DFT results

[transition-state theory on rev-vdW-DF2//r2SCAN+rVV10 (no better than guessing on published processes)] bare Ru(0001) versus 4H-SiC(0001), with one OH on each top Si atom, initial uptake of (1-ethyl-1,4-cyclohexadiene)(ethylbenzene)ruthenium with no inhibitor, precursor partial pressure 10 Pa (remark: this method missed its lab check on sticking probabilities; first steps on ideal surfaces, not a film's selectivity; the limits are for a further step that takes 1 s or no time; this approach missed its lab check on selectivity; uptake on Ru(0001) may be too high; uptake on hydroxylated SiC is rough): lower limit of log10 of the uptake rate on Ru(0001) over that on hydroxylated SiC at 150 °C = 19.9, lower limit of log10 of the uptake rate on Ru(0001) over that on hydroxylated SiC at 250 °C = 17.1, lower limit of log10 of the uptake rate on Ru(0001) over that on hydroxylated SiC at 350 °C = 15.2, upper limit of lg of the ratio of uptake rates, Ru(0001) over hydroxylated SiC, at 150 °C = 27.8, upper limit of lg of the ratio of uptake rates, Ru(0001) over hydroxylated SiC, at 250 °C = 25.4, upper limit of lg of the ratio of uptake rates, Ru(0001) over hydroxylated SiC, at 350 °C = 22.2